Experimentally, BP (F-43m) has a band gap of 2.1 eV. Within PBEsol, cubic BP is found to have a theoretical band gap of 1.13 eV.
In the lab, Al0.5In0.5N (alloy, wurtzite, P63mc) shows an optical gap of 2.56 eV (film, sputtered on sapphire, degenerate n-type 10^20-10^21 cm-3, Burstein-Moss shifted). Within PBE, ordered Al0.5In0.5N [P3m1, trigonal] is found to have a theoretical band gap of 0.89 eV.
FeBiI [Pmn2_1, orthorhombic] was studied in LAK, where its theoretical band gap equals 0.00 eV.
Bi2Mn2O3Se2 [I4/mmm, tetragonal] was studied in LDA (remark: not the ground state), where its theoretical band gap equals 0.00 eV.
Within PBE0, CdSnF6 [R-3, rhombohedral] (+1.5% biaxial strain in the (0001) plane) is found to have a theoretical band gap of 6.69 eV.
Within GW (G₀W₀@PBE), GeC7 [P-43m, cubic] is found to have a theoretical band gap of 3.50 eV.
In the lab, As2S3 (amorphous) shows an optical gap of 2.4 eV (Tauc gap, bulk glass, approximate). Within HSE06, As2S3 [C2/m, monoclinic] is found to have a theoretical band gap of 1.45 eV.
Li2TaNbO6 [R-3] (+4.5% uniaxial strain along [0001]) was studied in r²SCAN+rVV10, where its theoretical band gap equals 3.04 eV.
Within HSE03, CrAsO4 [I-4, tetragonal] (on the lattice of AlAsO4) is found to have a theoretical band gap of 0.00 eV.
Within r2SCAN, Na3Bi2 [C2/c, monoclinic] (+2.4% uniaxial strain along [100]) is found to have a theoretical band gap of 0.00 eV.
Experiment gives unstrained BaTiO3 (Pm-3m) a band gap of 3.41 eV (thermal gap from high-temperature equilibrium conductivity (above 600 C), conductivity minimum vs PO2). cubic BaTiO3 [Pm-3m, cubic] (-0.8% biaxial strain in the (001) plane) was studied in GW (G₀W₀@PBEsol), where its theoretical band gap equals 3.20 eV.
Within HSE06@PBE, SrAl2HfO6 [Imm2] is found to have a theoretical band gap of 5.90 eV.